Computed values

hybrid DFT (HSE06) run on Tl2Cs2SI2 (I4/mmm, tetragonal) finished: calculated band gap = 1.03 eV
HSEsol run on Ag3K2RbP2 (R-3m, rhombohedral) finished: magnetic moment = 0.00 μB per atom
r²SCAN+rVV10 run on BiNaO2 (Cc, monoclinic) finished: density = 7.23 g/cm³, cohesive energy = 3.83 eV/atom
DFT (r2SCAN) run on ThLaO2N (P3m1, trigonal) finished: density = 8.52 g/cm³, energy above competing phases = 31 meV/atom, cohesive energy = 7.15 eV/atom
r²SCAN+rVV10 run on PtTl2O2 (Ibam, orthorhombic) finished: formation energy = -0.54 eV per atom
HSEsol run on CdBrCl (P-3m1, trigonal) finished: magnetic moment = 0.00 μB per atom
r²SCAN+rVV10 run on Sn2GaCsS6 (P1, triclinic) (remark: the crystal is unstable) finished: energy given off on taking up O2 = 4.52 eV per molecule
DFT (r2SCAN) run on PbAgCa (Pnma, orthorhombic) finished: density = 7.60 g/cm³, energy above competing phases = 21 meV/atom, cohesive energy = 3.04 eV/atom, states at Fermi level = 0.38 per eV per atom
r²SCAN+rVV10 run on LiOH·2H2O (P4mm, tetragonal) finished: density = 1.36 g/cm³, cohesive energy = 3.62 eV/atom
DFT (r2SCAN) run on Ti3Zr3P2S4 (P3m1, trigonal) finished: shear modulus = 92.4 GPa, Young's modulus = 227 GPa
r²SCAN+rVV10 run on tetragonal FeS finished: formation energy = -0.53 eV per atom; vs measured: FeS (pyrrhotite): formation enthalpy = -100.96 kJ/mol (298.15 K)
DFT (r2SCAN) run on Na6C4N4 (Fmmm, orthorhombic) finished: magnetic moment = 0.00 μB per atom
DFT (r2SCAN) run on CdB2O4 (Pc, monoclinic) finished: volume = 9.3 Å³ per atom
DFT-PBE run on tetragonal YO2H finished: calculated band gap = 5.03 eV
r²SCAN+U run on LiFeO2 (P63mc) finished: density = 4.27 g/cm³, energy above competing phases = 48 meV/atom; vs measured: LiFeO2 (cubic, Fm-3m): density = 4.368 g/cm³ (single crystal)
r²SCAN+U+rVV10 run on Fe2OBr4 (C2/m) finished: largest atomic moment = 3.46 μB, magnetisation = 0.00 T, lead of parallel spins over the best other order = -294 meV per magnetic atom
DFT (r2SCAN) run on BeRu3Ti3Ge2 (P-62m, hexagonal) finished: bulk modulus = 205 GPa
DFT (r2SCAN) run on PtAgCsTe2 (P2/m, monoclinic) finished: volume = 31.6 Å³ per atom
r²SCAN+rVV10 run on MoMnCoO6 (P4_2nm, tetragonal) finished: density = 5.64 g/cm³, energy above competing phases = 28 meV/atom, cohesive energy = 5.42 eV/atom
DD-r²SCANH run on KHF2 (Cmc21) finished: calculated band gap = 13.24 eV
DFT-PBE run on Pt3Pd4Rh (R-3m, rhombohedral) finished: density = 15.19 g/cm³, cohesive energy = 4.66 eV/atom, states at Fermi level = 1.98 per eV per atom
DFT (r2SCAN) run on BeGd2Si2 (P4/mbm, tetragonal) finished: magnetic moment = 0.00 μB per atom
r²SCAN+U run on WVMnO6 (P4_2nm, tetragonal) finished: volume = 10.8 Å³ per atom
DFT (r2SCAN) run on K2CaSnO4 (C2/m) finished: formation energy = -2.15 eV per atom